We ran LAK on r2SCAN geometries on an In atom (bonded to 5 O and 1 H; to 6 O without the defect; 1.89 Å from the defect) at interstitial H (charge -1; as H on metal; nearest metals In at 1.8 Å, In at 1.9 Å, In at 3.0 Å, In at 3.5 Å and Zn at 3.6 Å) in amorphous indium zinc oxide with an atomic In:Zn ratio of 5:1 (remark: such values missed their lab check, which had only other elements; a learned potential made the glass; usually not the lowest form at this charge; the sign means little, as η is near 1) and found that its ¹¹⁵In quadrupole coupling C_Q (eQV_zz/h) is -198 MHz. We ran LAK on r2SCAN geometries on an In atom (bonded to 6 O; 3.92 Å from the defect) at an O vacancy holding two H (charge 0; as two H on metals; the missing O was bonded to 2 Ga; nearest metals Ga at 1.7 Å, Ga at 1.9 Å, Ga at 2.6 Å, In at 3.4 Å and In at 3.5 Å) in amorphous indium gallium oxide with an atomic In:Ga ratio of 1:2 (remark: such values missed their lab check, which had only other elements; a learned potential made the glass; includes a lasting rearrangement of the glass) and found that its ¹¹⁵In quadrupole coupling C_Q (eQV_zz/h) is -267 MHz. We ran r2SCAN meta-GGA on an In atom (bonded to 6 O; to 5 O without the defect; 2.65 Å from the defect) at interstitial H (charge +1; as a hydroxyl; nearest metals In at 2.5 Å, In at 2.6 Å, In at 2.8 Å, Ga at 2.9 Å and In at 3.0 Å) in amorphous In-Ga oxide (In:Ga = 2:1) (remark: such values missed their lab check, which had only other elements; a learned potential made the glass; includes a lasting rearrangement of the glass) and found that its ¹¹⁵In quadrupole coupling C_Q (eQV_zz/h) is -211 MHz and its electric-field-gradient (EFG) asymmetry η is 0.84. When an In atom (bonded to 6 O; 3.83 Å from the defect) at interstitial H (charge -1; as H on metal; nearest metals In at 1.7 Å, Zn at 2.2 Å, Ga at 3.0 Å, In at 3.1 Å and In at 3.5 Å) in amorphous InGaZnO_x (In/Ga/Zn molar ratio 10/1/1) is calculated with LAK on r2SCAN geometries (remark: such values missed their lab check, which had only other elements; a learned potential made the glass; usually not the lowest form at this charge; includes a lasting rearrangement of the glass), the ¹¹⁵In quadrupole coupling C_Q (eQV_zz/h) is 245 MHz. When an In atom (with a share of the trapped electrons; neighbours O at 2.15, 2.24, 2.32 and 2.33 Å; nearest metal Zn at 2.67 Å; 1.89 Å from the defect) at an O vacancy with one H 3.7 Å away (charge -1; as H on metal; the missing O was bonded to 2 Ga and 1 Zn; the metals nearest to the vacant site are Zn at 1.4 Å, In at 1.9 Å, Zn at 2.3 Å, Ga at 3.0 Å and Zn at 3.3 Å) in amorphous InGaZnO_x (In/Ga/Zn molar ratio 1/1/2) is calculated with LAK on r2SCAN geometries (remark: such values missed their lab check, which had only other elements; a learned potential made the glass; metals trap two of the electrons, and in HSE06 such forms are almost never as stable as charge +1), the ¹¹⁵In quadrupole coupling C_Q (eQV_zz/h) is -425 MHz and the electric-field-gradient (EFG) asymmetry η is 0.38. When an In atom (bonded to 6 O at 2.11 to 2.53 Å) in amorphous InGaZnO_x (In/Ga/Zn molar ratio 3/2/1) (defect-free, quenched sample 4) is calculated with r2SCAN meta-GGA (remark: such values missed their lab check, which had only other elements; a learned potential made the glass), the ¹¹⁵In quadrupole coupling C_Q (eQV_zz/h) is 191 MHz and the electric-field-gradient (EFG) asymmetry η is 0.23. We ran r2SCAN meta-GGA on an In atom (bonded to 6 O at 2.10 to 2.35 Å) in amorphous form of In2O3 (defect-free, quenched sample 7) (remark: such values missed their lab check, which had only other elements; a learned potential made the glass) and found that its ¹¹⁵In quadrupole coupling C_Q (eQV_zz/h) is -233 MHz and its electric-field-gradient (EFG) asymmetry η is 0.50. When an In atom (bonded to 4 O and 1 H; to 5 O without the defect; 2.15 Å from the defect) at an O vacancy holding one H (charge +1; as H on metal; the missing O was bonded to 4 In and 1 Zn; nearest metals Zn at 2.1 Å, In at 2.3 Å, In at 2.3 Å, In at 2.5 Å and In at 2.7 Å) in amorphous indium zinc oxide with an atomic In:Zn ratio of 2:1 is calculated with r2SCAN meta-GGA (remark: such values missed their lab check, which had only other elements; a learned potential made the glass), the ¹¹⁵In quadrupole coupling C_Q (eQV_zz/h) is -254 MHz and the electric-field-gradient (EFG) asymmetry η is 0.57.